DFT results

crystal & space group & case & theory & remark & surface energy [J/m2] \\
\hline
RuW$_{4}$V$_{5}$(1 0 1) surface & P4/mmm, No. 123 & t$_{film}$ = 8.9 Å & SevenNet-0 (machine-learned potential) & - & 3.8 \\
CaRb$_{2}$Cl$_{2}$I$_{2}$(1 0 0) surface & I4/mmm, No. 139 & t$_{film}$ = 10.6 Å & HSE06 & - & 0.2 \\
Ag$_{8}$Au(1 0 0) surface & I4/mmm, No. 139 & t$_{film}$ = 12.9 Å & HSE06 & doubtful: it includes the strain energy of another functional's geometry & 0.9 \\
CdCN$_{2}$(11-20) surface & R-3m, No. 166 & t$_{film}$ = 12.3 Å & sX-LDA & doubtful: it includes the strain energy of another functional's geometry & 0.7 \\
ZrTe2 & C2/m & (010) surface, 5.8 Å film & optB88-vdW & doubtful: it includes the strain energy of another functional's geometry & 1.0 \\
MgTaRuIr & F-43m & (110) surface, 11.0 Å film & r2SCAN & - & 2.6 \\
NiRb$_{2}$Sb$_{2}$(1 0 0) surface & Cmcm, No. 63 & t$_{film}$ = 14.7 Å & r2SCAN & - & 0.2 \\
PdTa$_{3}$(1 0 0) surface & Cmmm, No. 65 & t$_{film}$ = 10.3 Å & HSE06 & doubtful: it includes the strain energy of another functional's geometry & 2.7 \\
In$_{4}$MgSr$_{5}$(1 1 0) surface & P4/mmm, No. 123 & t$_{film}$ = 5.7 Å & HSE06 & doubtful: it includes the strain energy of another functional's geometry & 0.5 \\
Sc$_{5}$AsSe$_{4}$(1 0 0) surface & Immm, No. 71 & t$_{film}$ = 7.6 Å & PBEsol & - & 1.1 \\
NiRuLaAs$_{2}$(1 0 0) surface & P4/nmm, No. 129 & t$_{film}$ = 4.2 Å & PBEsol & - & 1.3 \\
Bi$_{2}$In$_{3}$Ca(0 0 1) surface & C2/c, No. 15 & t$_{film}$ = 13.2 Å & r2SCAN+SOC & doubtful: it includes the strain energy of another functional's geometry & 0.4 \\
La$_{6}$Te$_{3}$SeS$_{2}$(0 1 0) surface & C2/m, No. 12 & t$_{film}$ = 12.9 Å & PBEsol & - & 1.0 \\
TaMnCo2 & Fm-3m & (110) surface, 8.3 Å film & HSE06 & doubtful: it includes the strain energy of another functional's geometry & 2.5 \\
Al$_{2}$NiRu$_{2}$(1 1 0) surface & I4mm, No. 107 & t$_{film}$ = 8.3 Å & HSE12 & doubtful: it includes the strain energy of another functional's geometry & 2.1 \\
Al$_{2}$Zn$_{3}$Mg$_{2}$(1 1 0) surface & C2/m, No. 12 & t$_{film}$ = 11.1 Å & r2SCAN+D4 & - & 1.0 \\